Within vdW-DF-cx, elpasolite Cs2NaYF6 in Fm-3m (remark: doubtful) is found to have a reciprocal of the direction-averaged inverse hole effective mass of 6.512 m0.
Within DFT (PBEsol), cubic CaSeO4 in F-43m (remark: doubtful) is found to have a reciprocal of the direction-averaged inverse hole effective mass of 1.811 m0.